DFT results

According to scalar-relativistic r²SCAN, a free pair of neutral calcium and chromium atoms (lowest-lying state found, unrestricted orbitals) has a ⟨S**2⟩ at r = 1.8 Å of 6.24, a ⟨S**2⟩ at r = 2 Å of 6.53, a ⟨S**2⟩ at r = 2.2 Å of 12.05, a ⟨S**2⟩ at r = 2.4 Å of 12.04 and a ⟨S**2⟩ at r = 2.6 Å of 12.03. According to scalar-relativistic r²SCAN, a free pair of neutral nickel and niobium atoms (lowest-lying state found, unrestricted orbitals) has a ⟨S**2⟩ at r = 0.6 Å of 8.76, a ⟨S**2⟩ at r = 0.7 Å of 3.77, a ⟨S**2⟩ at r = 0.8 Å of 3.77, a ⟨S**2⟩ at r = 0.9 Å of 3.79, a ⟨S**2⟩ at r = 1 Å of 3.84 and a ⟨S**2⟩ at r = 1.1 Å of 3.82. According to scalar-relativistic r²SCAN, an isolated pair of neutral Ca and Re atoms (lowest electronic state found, spin-unrestricted) has a ⟨S**2⟩ at r = 2.2 Å of 3.98 and a ⟨S**2⟩ at r = 2.4 Å of 4.16. According to scalar-relativistic r²SCAN, a free pair of neutral rubidium and osmium atoms (lowest-lying state found, unrestricted orbitals) has a ⟨S**2⟩ at r = 1.4 Å of 0.76, a ⟨S**2⟩ at r = 1.5 Å of 0.75, a ⟨S**2⟩ at r = 1.6 Å of 0.75, a ⟨S**2⟩ at r = 1.8 Å of 0.76, a ⟨S**2⟩ at r = 2 Å of 0.79 and a ⟨S**2⟩ at r = 2.2 Å of 3.81. According to scalar-relativistic r²SCAN, a free pair of neutral titanium and cobalt atoms (lowest-lying state found, unrestricted orbitals) has a ⟨S**2⟩ at r = 1.1 Å of 0.77, a ⟨S**2⟩ at r = 1.2 Å of 0.76, a ⟨S**2⟩ at r = 1.3 Å of 0.76, a ⟨S**2⟩ at r = 1.4 Å of 0.76, a ⟨S**2⟩ at r = 1.5 Å of 0.77 and a ⟨S**2⟩ at r = 1.6 Å of 0.78. At the scalar-relativistic r²SCAN level, a free pair of neutral technetium and rhodium atoms (lowest-lying state found, unrestricted orbitals) shows a ⟨S**2⟩ at r = 0.3 Å of 0.00, a ⟨S**2⟩ at r = 0.35 Å of 6.00, a ⟨S**2⟩ at r = 0.4 Å of 0.00, a ⟨S**2⟩ at r = 0.45 Å of 2.30, a ⟨S**2⟩ at r = 0.5 Å of 6.06 and a ⟨S**2⟩ at r = 0.6 Å of 12. At the scalar-relativistic r²SCAN level, a free pair of neutral germanium and hafnium atoms (lowest-lying state found, unrestricted orbitals) shows a ⟨S**2⟩ at r = 1.4 Å of 0.80, a ⟨S**2⟩ at r = 1.5 Å of 0.65, a ⟨S**2⟩ at r = 1.6 Å of 0.51, a ⟨S**2⟩ at r = 1.8 Å of 0.57, a ⟨S**2⟩ at r = 2 Å of 0.30 and a ⟨S**2⟩ at r = 2.2 Å of 0.00. At the scalar-relativistic r²SCAN level, an isolated pair of neutral Cl and I atoms (lowest electronic state found, spin-unrestricted) shows a ⟨S**2⟩ at r = 0.6 Å of 6.01, a ⟨S**2⟩ at r = 0.7 Å of 6.01, a ⟨S**2⟩ at r = 0.8 Å of 6.01, a ⟨S**2⟩ at r = 0.9 Å of 2.01, a ⟨S**2⟩ at r = 1 Å of 0.00 and a ⟨S**2⟩ at r = 1.1 Å of 0.00.